First-principles data

alpha-diplatinum silicide / r2SCAN+rVV10 / D_calc: 15.13 g/cc / E_coh per atom: 6.44 eV per atom / electronic DOS g(E_F): 0.23 per eV per atom [observed: density = 15.196 g/cm³ (α, ZrH2 type, at 34 at.% Si, X-ray density)]
Li₄Al₂Si (space group R3̄m) / r2SCAN meta-GGA / D_calc: 1.72 g/cc / E_coh per atom: 2.79 eV per atom / electronic DOS g(E_F): 0.214 per eV per atom
Ti₂Hg₂C (space group P3̄m1) / DFT (PBEsol) / D_calc: 10.78 g/cc / electronic DOS g(E_F): 0.42 per eV per atom
ThZn2 (space group P6/mmm) / r2SCAN meta-GGA / D_calc: 9.37 g/cc / decomposition energy (negative if stable): 22 meV atom⁻¹ / E_coh per atom: 3.26 eV per atom / electronic DOS g(E_F): 1.08 per eV per atom
NaYGeSe₄ (space group P2₁/m) / r2SCAN meta-GGA / D_calc: 4.48 g/cc / E_coh per atom: 3.95 eV per atom
CaMg₂Cu₂ (space group I4/mmm) / BEEF-vdW / D_calc: 3.33 g/cc / electronic DOS g(E_F): 0.48 per eV per atom
AlB₂C (space group R3̄m) / r2SCAN meta-GGA / D_calc: 2.86 g/cc / decomposition energy (negative if stable): 511 meV atom⁻¹ / E_coh per atom: 5.55 eV per atom / electronic DOS g(E_F): 0.29 per eV per atom
SrCu₂As₂ (space group I4/mmm) / r2SCAN meta-GGA / D_calc: 6.38 g/cc / decomposition energy (negative if stable): 10 meV atom⁻¹ / electronic DOS g(E_F): 0.34 per eV per atom
MoTc (space group Pm-3m) / r2SCAN meta-GGA / D_calc: 10.73 g/cc / decomposition energy (negative if stable): 71 meV atom⁻¹ / E_coh per atom: 5.88 eV per atom / electronic DOS g(E_F): 1.12 per eV per atom
Ba2OBr2 (space group Ibam) / r2SCAN meta-GGA / D_calc: 4.70 g/cc / decomposition energy (negative if stable): -37 meV atom⁻¹ / E_coh per atom: 4.64 eV per atom
GeSe (germanium selenide) (space group Cmc2₁) / r2SCAN+rVV10 / D_calc: 5.51 g/cc / decomposition energy (negative if stable): 62 meV atom⁻¹ / E_coh per atom: 3.56 eV per atom [observed: GeSe (Pnma): cohesive energy = 642 kJ/mol, or 3.33 eV per atom (heats of formation); GeSe (orthorhombic, Pnma): density = 5.6 g/cm³ (298 K)]
RbK(BF₄)F (space group P3m1) / DFT (PBEsol) / D_calc: 2.99 g/cc
Li6BaPd (space group Cm) / r2SCAN meta-GGA / D_calc: 2.42 g/cc / decomposition energy (negative if stable): 26 meV atom⁻¹ / E_coh per atom: 2.07 eV per atom / electronic DOS g(E_F): 0.40 per eV per atom
K₂Se₃ (potassium triselenide) (space group Immm) / r2SCAN+rVV10 / D_calc: 3.73 g/cc / decomposition energy (negative if stable): 46 meV atom⁻¹ / E_coh per atom: 2.90 eV per atom [observed: K2Se3 (Cmc21): density = 3.31 g/cm³ (directly measured, not X-ray density)]
HfTiH₃ (space group Cmmm) / r2SCAN meta-GGA / D_calc: 8.22 g/cc / decomposition energy (negative if stable): 13 meV atom⁻¹ / E_coh per atom: 4.10 eV per atom / electronic DOS g(E_F): 0.20 per eV per atom
Nb₂TeO₇ (space group P2₁/c) / r2SCAN+D4 / D_calc: 5.59 g/cc / decomposition energy (negative if stable): 33 meV atom⁻¹